First-principles data

V6MnFe5 in Immm | DFT-r2SCAN | states at the Fermi level 0.64 per eV per atom
C₈H₈BiCl₃N₄ in P1̄ | r2SCAN+rVV10 | elastic constant (C45) 0.8 GPa | elastic constant (C46) -2.6 GPa | elastic constant (C56) -1.7 GPa
Y₂In₂SeS₃ in P3m1 | r2SCAN+rVV10 | theoretical least direct gap 2.08 eV
C19H16N2O4 in P1 | r2SCAN+rVV10 | formation energy -0.20 eV/atom
Ni₂PtSe₆ in C2/m | DFT-HSE06 | theoretical band gap 0.00 eV
MgNi₂Ga in P4/mmm | DFT-r2SCAN | interband ε2 (3 eV) 9.6 | interband ε2 (5 eV) 7.8
Cs₂RbEuF₆ in P2₁/c | DFT-r2SCAN | mean Bader basin volume (Cs) 37.9 Å³ | mean Bader basin volume (Rb) 25.8 Å³ | mean Bader basin volume (Eu) 15.2 Å³ | mean Bader basin volume (F) 18.7 Å³
MgPd4Pt2 in C2/m | DFT-r2SCAN | mean Bader basin volume (Mg) 5.2 Å³ | mean Bader basin volume (Pd) 16.4 Å³ | mean Bader basin volume (Pt) 17.4 Å³